crystal & space group & system & functional & remark & surface energy [J/m²] \\
\hline
V₃Zn₂N & #213 & (001) surface, 6.5 Å thick film & AM05 & doubtful: it includes the strain energy of another functional's geometry & 3.35 \\
NbSn & #63 & (010) surface, 10.2 Å thick film & r2SCAN+SOC & doubtful: it includes the strain energy of another functional's geometry & 1.15 \\
YbGa & #221 & (110) surface, 5.0 Å thick film & PET-OMat-S (machine-learned potential) & - & 1.06 \\
Sr₂Pt₂Al₃ & #12 & (100) surface, 14.6 Å thick film & optB88-vdW & doubtful: it includes the strain energy of another functional's geometry & 1.11 \\
Cs₂AgCl & #63 & (001) surface, 9.8 Å thick film & DFT (PBEsol) & - & 0.20 \\
TiSn₂ & #70 & (010) surface, 9.7 Å thick film & HSEsol & doubtful: it includes the strain energy of another functional's geometry & 1.10 \\
BaMg₂Sn₂ & #129 & (100) surface, 7.3 Å thick film & r2SCAN meta-GGA & - & 0.75 \\
Mg₃TiRh₄ & #166 & (11-20) surface, 10.9 Å thick film & DFT (PBEsol) & - & 1.87 \\
Ta₃Nb₄Co₆ & #166 & (10-11) surface, 12.6 Å thick film & DFT (PBEsol) & - & 3.16 \\
MnCo & #51 & (100) surface, 11.6 Å thick film & CHGNet 0.3.0 (machine-learned potential) & - & 1.32 \\
Mn₂CrCGe & #140 & (100) surface, 7.8 Å thick film & SevenNet-l3i5 (machine-learned potential) & - & 1.79 \\
cubic Rb₃Bi & - & (110) surface, 12.6 Å thick film & HISS+SOC & doubtful: it includes the strain energy of another functional's geometry & 0.17 \\
MgIn2Po4 & I-42m & (101) surface, 17.1 Å film & PET-MAD-S 1.6 (machine-learned potential) & - & 0.32 \\
Hg₃SSe₂ & #9 & (010) surface, 6.4 Å thick film & HSE06 hybrid DFT & doubtful: it includes the strain energy of another functional's geometry & 0.20 \\
Au₂Ga₅ & #15 & (001) surface, 9.8 Å thick film & PBEsol+D3(BJ) & doubtful: it includes the strain energy of another functional's geometry & 1.22 \\
ZrInSb₂ & #38 & (010) surface, 7.9 Å thick film & AM05 & doubtful: it includes the strain energy of another functional's geometry & 0.88 \\
Hf2CBi & P63/mmc & (11-20) surface, 8.5 Å film & SOGGA & doubtful: it includes the strain energy of another functional's geometry & 1.96 \\
Cs₃K₂AuAs₂ & #166 & (11-20) surface, 14.9 Å thick film & HSE06 hybrid DFT & doubtful: it includes the strain energy of another functional's geometry & 0.29 \\
K4CdBi2 & R-3m & (11-20) surface, 15.2 Å film & DFT-LDA & doubtful: it includes the strain energy of another functional's geometry & 0.26 \\
MnCo4Ge6 & I-42m & (001) surface, 4.3 Å film & HISS & doubtful: it includes the strain energy of another functional's geometry & 1.18 \\
Hf2Nb3TiC6 & C2/m & (100) surface, 14.3 Å film & HSE06 hybrid DFT & doubtful: it includes the strain energy of another functional's geometry & 3.65 \\
SrCuBi & #187 & (11-20) surface, 18.2 Å thick film & DFT-LDA & doubtful: it includes the strain energy of another functional's geometry & 0.82 \\
Sc₂SiSe & #63 & (110) surface, 7.6 Å thick film & DFT-LDA & doubtful: it includes the strain energy of another functional's geometry & 1.70 \\
RhPd₅ & #65 & (010) surface, 5.8 Å thick film & DFT (PBEsol) & - & 1.89 \\
K5AuI4 & I4/mmm & (100) surface, 9.8 Å film & r2SCAN meta-GGA & - & 0.21 \\
LiCl & F-43m & (110) surface, 15.4 Å film & DFT (PBEsol) & - & 0.24 \\
VNiGe & #11 & (010) surface, 8.1 Å thick film & r2SCAN meta-GGA & - & 2.11 \\
ScO & R-3m & (11-20) surface, 9.8 Å film & N12 & doubtful: it includes the strain energy of another functional's geometry & 1.11 \\
ScSnTe & #129 & (100) surface, 10.1 Å thick film & HSE06 hybrid DFT & doubtful: it includes the strain energy of another functional's geometry & 0.81 \\
Ba₂NiCu & #160 & (11-20) surface, 6.4 Å thick film & HSE06 hybrid DFT & doubtful: it includes the strain energy of another functional's geometry & 0.47 \\
BaCd₂ & #74 & (110) surface, 11.0 Å thick film & r2SCAN+rVV10+SOC & - & 0.76 \\
Ag₃Zn₃Ga₂ & #12 & (010) surface, 6.8 Å thick film & r2SCAN meta-GGA & - & 0.86 \\